When Ti3Ir2PdGa3 (space group P-62m) is calculated with DFT (r2SCAN), the lowest principal value of ρe-ph at 300 K from the r2SCAN functional is 117.13 uOhm cm, the resistivity ratio of the least conductive to the most conductive direction at the r2SCAN level is 1.74, the Ziman resistivity ρe-ph at T = 77 K (r²SCAN) is 25.07 uOhm cm, the phonon-limited (1/ρ)(dρ/dT) at T = 300 K from r2SCAN is 0.36 % per K, the Drude scattering time τ at 300 K is 12.4 fs and the ħω_p (r²SCAN) is 1.55 eV.